Calculated properties

Crystal	Case	Method	Remark	E_ads before reaction (negative = bound) [eV]	Energy of reaction ΔEr (reactants and products both separated) [eV]	Final-state energy with the by-product desorbed, referenced to the isolated reactants (best site found) [eV]	Energy of reaction with all products still adsorbed, relative to the isolated reactants [eV]	Energy cost of releasing the product molecule from the surface into the gas phase [eV]
SiO2(101) (α-cristobalite, 4.9 single silanols/nm²)	reaction O-Si(SiCl3)Cl(OH)* + H2O → O-Si(SiCl3)(OH)2* + HCl (co-reactant's ligand exchange; following O-H* + Si2Cl6 → O-Si(SiCl3)Cl2* + HCl and then O-Si(SiCl3)Cl2* + H2O → O-Si(SiCl3)Cl(OH)* + HCl; the grafted Si is bonded to one O of the surface; SiCl3 = trichlorosilyl), 1.63 nm² supercell	rev-vdW-DF2//r2SCAN+rVV10	not checked against measurements	-0.73	-0.05	-0.10	-0.40	0.35